Q: What does DFT (r2SCAN) give for the Hf_{Ti} defect (14-fold site) in titanium silicide Ti5Si4 (No. 92) (site fraction 1/20)?
A: The density of states within about 0.4 eV of the Fermi level is 0.593 states/eV per atom.